At the PET-MAD-S 1.6 (machine-learned potential) level, Nb$_4$AuSiC$_2$ in No. 187 shows a lowest optical phonon frequency at Γ (imaginary shown as negative) of 76.40 cm⁻¹. According to r2SCAN, La$_2$GeMoO$_8$ in No. 82 has a lowest optical phonon frequency at Γ (imaginary shown as negative) of 75.59 cm⁻¹, an average high-frequency dielectric constant of 4.285, a long-wavelength index of refraction (isotropic average) of 2.070 and a linear birefringence (e-ray index minus o-ray index) of -0.047. According to HSE06, Pb$_5$SSe$_3$Te in No. 107 (under uniaxial strain of -1.5% in the [001] direction) has a lowest optical phonon frequency at Γ (imaginary shown as negative) of -64.89 cm⁻¹. At the PBEsol level, Ni$_3$AgAu$_2$In$_6$ in No. 148 (under biaxial strain of +3% in the (0001) plane) shows a lowest optical phonon frequency at Γ (imaginary shown as negative) of 56.94 cm⁻¹. According to PBEsol, FeNi4 in Immm (+3% biaxial strain in the (100) plane) has a lowest optical phonon frequency at Γ (imaginary shown as negative) of 112.8 cm⁻¹. At the r2SCAN level, MgCdSn$_2$As$_4$ in No. 82 shows a lowest optical phonon frequency at Γ (imaginary shown as negative) of 54.43 cm⁻¹, a mean κ$_{lat}$ (T = 300 K) of 8.492 W/m·K, a κ$_L$ (⊥ c, 300 K) of 8.392 W/m·K, a lattice thermal conductivity in the c direction at 300 K of 8.692 W/m·K and a lattice thermal conductivity (κ$_{xx}$ + κ$_{yy}$ + κ$_{zz}$)/3 at 300 K with one isotope per element of 8.639 W/m·K. At the PET-MAD-S 1.6 (machine-learned potential) level, CdZn$_3$Se$_2$Te$_2$ in No. 6 (under biaxial strain of -3.6% in the (010) plane) shows a lowest optical phonon frequency at Γ (imaginary shown as negative) of 38.51 cm⁻¹. According to HSE06, In$_4$Ga$_2$P$_3$As$_3$ in No. 156 (at 4 gigapascals) has a lowest optical phonon frequency at Γ (imaginary shown as negative) of 31.69 cm⁻¹.